Within r2SCAN, a single aluminum impurity atom in C2 Dy1 Fe1 [Amm2, orthorhombic] (remark: it replaces Fe; with a chemical potential of 0.0 eV for the replaced atom) is found to have a heat of solution ΔH_sol from the pure element of 0.47 eV.
A single palladium impurity atom in CuAu-type NiPt was studied in r2SCAN (remark: it replaces Pt; with a chemical potential of -0.22 eV for the replaced atom), where its heat of solution ΔH_sol from the pure element equals 0.06 eV.
Within r2SCAN, a single manganese impurity atom in Te1 Zr3 [I-4, tetragonal] (remark: it replaces Te; with a chemical potential of -2.31 eV for the replaced atom) is found to have a heat of solution ΔH_sol from the pure element of 0.05 eV.
Within r2SCAN, a single palladium impurity atom in A15 tungsten (remark: it replaces W) is found to have a heat of solution ΔH_sol from the pure element of 0.68 eV, a ΔV of -2.3 Å³ per solute atom and a strongest impurity–vacancy binding energy (vacancy on a neighbouring site) of 0.37 eV.
A single iron impurity atom in CsCl-type nickel monoaluminide was studied in r2SCAN (remark: it replaces Ni; with a chemical potential of -0.83 eV for the replaced atom), where its heat of solution ΔH_sol from the pure element equals 0.12 eV.
Within r2SCAN, a dilute P solute in FeIr3 [Pm-3m] (remark: it replaces Ir; with a chemical potential of -0.03 eV for the replaced atom) is found to have a heat of solution ΔH_sol from the pure element of 0.21 eV.
A single niobium impurity atom in pentatungsten trisilicide [I4/mcm, tetragonal] was studied in r2SCAN (remark: it replaces W; with a chemical potential of 0.0 eV for the replaced atom), where its heat of solution ΔH_sol from the pure element equals -1.07 eV.
Within r2SCAN, a single silicon impurity atom in half-Heusler NiZnSb (remark: it replaces Zn; with a chemical potential of -0.22 eV for the replaced atom) is found to have a heat of solution ΔH_sol from the pure element of -0.08 eV.
A single aluminum impurity atom in Ag1 Mg1 Y1 [P-62m, hexagonal] was studied in r2SCAN (remark: it replaces Ag; with a chemical potential of -0.63 eV for the replaced atom), where its heat of solution ΔH_sol from the pure element equals -0.91 eV.
A dilute Rh solute in CoB [Pnma] was studied in r2SCAN (remark: it replaces Co; with a chemical potential of -0.57 eV for the replaced atom), where its heat of solution ΔH_sol from the pure element equals -0.25 eV.
Within r2SCAN, a single zinc impurity atom in lanthanum aluminum germanide [I41md, tetragonal] (remark: it replaces Al; with a chemical potential of -0.53 eV for the replaced atom) is found to have a heat of solution ΔH_sol from the pure element of -0.67 eV.
A single nickel impurity atom in N3 Sc1 Ti2 [Immm, orthorhombic] was studied in r2SCAN (remark: it replaces Ti; with a chemical potential of -2.86 eV for the replaced atom), where its heat of solution ΔH_sol from the pure element equals 1.37 eV.
Within r2SCAN, a single copper impurity atom in Al1 N4 Ti3 [Pm-3m, cubic] (remark: it replaces Al; with a chemical potential of -2.23 eV for the replaced atom) is found to have a heat of solution ΔH_sol from the pure element of -1.29 eV.
A single copper impurity atom in D03-ordered Fe3Co was studied in r2SCAN (remark: it replaces Fe; with a chemical potential of -0.02 eV for the replaced atom), where its heat of solution ΔH_sol from the pure element equals 0.50 eV.
Within r2SCAN, a single gold impurity atom in CrB-type vanadium monoboride [Cmcm, orthorhombic] (remark: it replaces V; with a chemical potential of -1.21 eV for the replaced atom) is found to have a heat of solution ΔH_sol from the pure element of 3.71 eV.
Within r2SCAN, a single tellurium impurity atom in Ru9 Sb8 Zn7 [Fm-3m, cubic] (remark: it replaces Sb; with a chemical potential of -0.47 eV for the replaced atom) is found to have a heat of solution ΔH_sol from the pure element of -0.50 eV.
A single hafnium impurity atom in orthorhombic MnCoGe was studied in r2SCAN (remark: it replaces Mn; with a chemical potential of -0.31 eV for the replaced atom), where its heat of solution ΔH_sol from the pure element equals -1.09 eV.
A dilute Pt solute in Hf3Cu4Si2 [P-62m] was studied in r2SCAN (remark: it replaces Cu; with a chemical potential of -0.13 eV for the replaced atom), where its heat of solution ΔH_sol from the pure element equals -1.66 eV.
A single aluminum impurity atom in Fe1 Ni3 [I4/mmm, tetragonal] was studied in r2SCAN (remark: it replaces Fe; with a chemical potential of -0.24 eV for the replaced atom), where its heat of solution ΔH_sol from the pure element equals -1.18 eV.
A single indium impurity atom in Chevrel-phase Mo3S4 was studied in r2SCAN (remark: it replaces S; with a chemical potential of -1.47 eV for the replaced atom), where its heat of solution ΔH_sol from the pure element equals 0.32 eV.
Within r2SCAN, a dilute Ni solute in GdRu2SiC [Cmcm] (remark: it replaces Ru; with a chemical potential of -0.44 eV for the replaced atom) is found to have a heat of solution ΔH_sol from the pure element of -0.31 eV.
A single magnesium impurity atom in body-centered cubic niobium was studied in r2SCAN (remark: it replaces Nb), where its heat of solution ΔH_sol from the pure element equals 0.87 eV, its dissolution enthalpy under solute-saturated conditions equals 0.87 eV, its ΔV equals 1.2 Å³ per solute atom and its strongest impurity–vacancy binding energy (vacancy on a neighbouring site) equals 0.36 eV.
Within r2SCAN+rVV10, a single silicon impurity atom in Bi2 Ca1 Mn1 [P4/nmm, tetragonal] (remark: it replaces Bi; with a chemical potential of -0.12 eV for the replaced atom) is found to have a heat of solution ΔH_sol from the pure element of 0.44 eV.
A dilute Sn solute in hexagonal MnPtGa [P63/mmc] was studied in r2SCAN (remark: it replaces Ga; with a chemical potential of -0.45 eV for the replaced atom), where its heat of solution ΔH_sol from the pure element equals 0.31 eV.
A single bismuth impurity atom in Cu1 Sn2 Sr1 [Cmcm, orthorhombic] was studied in r2SCAN (remark: it replaces Sn; with a chemical potential of -0.27 eV for the replaced atom), where its heat of solution ΔH_sol from the pure element equals -0.11 eV.
Within r2SCAN, a single silicon impurity atom in N2 Sc1 Zr1 [P4/mmm, tetragonal] (remark: it replaces Zr; with a chemical potential of -2.95 eV for the replaced atom) is found to have a heat of solution ΔH_sol from the pure element of 2.32 eV.
Within r2SCAN+rVV10, a single tungsten impurity atom in 3R-niobium diselenide (remark: it replaces Nb; with a chemical potential of -2.66 eV for the replaced atom) is found to have a heat of solution ΔH_sol from the pure element of -1.33 eV.
Within r2SCAN, a single magnesium impurity atom in hafnium indium carbide MAX phase (remark: it replaces In; with a chemical potential of -0.94 eV for the replaced atom) is found to have a heat of solution ΔH_sol from the pure element of 0.10 eV.
Within r2SCAN, a single zirconium impurity atom in L12 Ni3Pt (remark: it replaces Ni; with a chemical potential of -0.05 eV for the replaced atom) is found to have a heat of solution ΔH_sol from the pure element of -1.54 eV.
Within r2SCAN, a single zinc impurity atom in cubic silicon diphosphide (remark: it replaces Si; with a chemical potential of -0.43 eV for the replaced atom) is found to have a heat of solution ΔH_sol from the pure element of 0.22 eV.
A single silicon impurity atom in Heusler Co2MnGa [Fm-3m, cubic] was studied in r2SCAN (remark: it replaces Ga; with a chemical potential of -0.43 eV for the replaced atom), where its heat of solution ΔH_sol from the pure element equals -1.61 eV.
A single silicon impurity atom in rhombohedral bismuth was studied in r2SCAN+rVV10 (remark: it replaces Bi), where its heat of solution ΔH_sol from the pure element equals 1.13 eV, its dissolution enthalpy under solute-saturated conditions equals 1.13 eV and its ΔV equals -18.1 Å³ per solute atom.